Calculated properties

tetragonal Co₁₃Al₁₁ in #123 by r2SCAN, with independent particles → imaginary refractive index k of the film at 248 nm 1.70, thin-film refractive index (n) at λ = 248 nm 2.67
tetragonal ZnAl₄ in #87 by DFT-r2SCAN → ρ_calc 3.65 g/cm^3, energy above the lowest-energy combination of other phases 31 meV per atom, crystal binding energy relative to isolated atoms 3.14 eV per atom, electronic DOS g(EF) 0.35 per eV per atom
tetragonal SrAg₂O₄ in #88 by r2SCANh → net spin moment 0.0 μB per atom
orthorhombic Bi₂Ti₂O₇ in #46 by r2SCANh → low-frequency dielectric constant 68; vs expt.: Bi2Ti2O7 (Fd-3m): static permittivity = 104
Tl2LaSbS4 in C2 by DFT-HSE06 → calculated minimum direct energy gap 1.73 eV
Tl2AgGa3Al4S12 in P1 by DFT-r2SCAN → r2SCAN phonon thermal conductivity in the a direction at 300 K from Boltzmann transport theory 0.53 W/(m K), lattice thermal conductivity along the b axis at 300 K (BTE, r2SCAN) 1.38 W/(m K), c-axis lattice thermal conductivity at 300 K from the Boltzmann transport equation with r2SCAN 0.54 W/(m K), phonon mean-free-path at a normalised accumulated thermal conductivity of 0.5 at 300 K (Peierls–Boltzmann equation, r²SCAN) 5.2 nm, direction-averaged phonon thermal conductivity of the isotopically pure crystal at 300 K from the Boltzmann transport equation with r2SCAN 0.82 W/(m K), four-phonon scattering fraction for heat-carrying modes at 300 K from the Boltzmann transport equation with r2SCAN 14.0 %
(110)-oriented orthorhombic LiBO₂ surface in #36 by DFT-r2SCAN → ionization potential 6.5 eV
rhombohedral Ba₉Sn₅Br₁₆ in #166 by DFT-r2SCAN → B0 29 GPa
(101̄)-oriented monoclinic SrOs₂RhIrB₄ surface in #3 by DFT-r2SCAN → work function 2.8 eV
tetragonal RaCu₂O₄ in #128 by r2SCAN+U → calculated E_gap 1.4 eV
monoclinic La₂Be₂O₅ in #15 by DFT-r2SCAN → volume 11 A^3/atom
monoclinic Li₂MgTa₂Nb₂O₈ in #10 by DD-r2SCANH with spin-orbit coupling → Eg^dir − Eg (DD-r2SCANH) 0.00 eV